Q: What does B3LYP give for WCl2Br2 [Immm]?
A: The calculated energy of the lowest unoccupied state relative to the highest occupied state is 1.341 eV.